Computed values

When SiF₄ adsorbed on the Mo (110) facet is calculated with r²SCAN+rVV10//rev-vdW-DF2 (remark: the same calculation in rev-vdW-DF2 missed its lab check on binding energies), the adsorption Gibbs free energy ΔG_ads(T, p) at T = 200 °C and p = 10 Pa, harmonic approximation is 0.75 eV, the adsorption Gibbs free energy ΔG_ads(T, p) at T = 300 °C and p = 10 Pa, harmonic approximation is 0.95 eV and the adsorption Gibbs free energy ΔG_ads(T, p) at T = 400 °C and p = 10 Pa, harmonic approximation is 1.16 eV.
When CH₂C(OH)CHCO adsorbed on the Ru (0001) facet is calculated with RPBE//rev-vdW-DF2 (remark: the same calculation in rev-vdW-DF2 missed its lab check on binding energies), the adsorption Gibbs free energy ΔG_ads(T, p) at T = 200 °C and p = 10 Pa, harmonic approximation is -0.21 eV, the adsorption Gibbs free energy ΔG_ads(T, p) at T = 300 °C and p = 10 Pa, harmonic approximation is 0.11 eV and the adsorption Gibbs free energy ΔG_ads(T, p) at T = 400 °C and p = 10 Pa, harmonic approximation is 0.43 eV.